DFT results

| formula | symmetry | case | theory | B-As bond length (most elongated bond of this type) under a tensile strain of 15% [Å] | B-As bond length (most elongated bond of this type) under a tensile strain of 18% [Å] | B-As bond length (most elongated bond of this type) under a tensile strain of 21% [Å] | B-As bond length (most elongated bond of this type) under a tensile strain of 24% [Å] | B-As bond length (most elongated bond of this type) under a tensile strain of 27% [Å] | B-As bond length (most elongated bond of this type) under a tensile strain of 30% [Å] |
|---|---|---|---|---|---|---|---|---|---|
| boron monoarsenide (BAs) | F-43m, #216 | strained along the (110) plane normal, no lateral cell relaxation | r2SCAN meta-GGA | 2.270 | 2.315 | 2.362 | 2.410 | 2.459 | 2.509 |